First-principles data

CaMnSbO6 (space group P-31c) | r2SCAN+U | √⟨u_c²⟩ of Ca at 298 K 0.081 Å | square root of the mean-square displacement (MSD) of Ca along an axis normal to c at 298 K 0.096 Å | √⟨u_c²⟩ of Mn at 298 K 0.096 Å | square root of the mean-square displacement (MSD) of Mn along an axis normal to c at 298 K 0.069 Å | √⟨u_c²⟩ of Sb at 298 K 0.085 Å | square root of the mean-square displacement (MSD) of Sb along an axis normal to c at 298 K 0.072 Å